First-principles data

CaRh₂Zn₉ in I4₁/amd
functional: r2SCAN
⟨V_Bader⟩(Ca): 14.4 Å³
⟨V_Bader⟩(Rh): 19.4 Å³
⟨V_Bader⟩(Zn): 14.9 Å³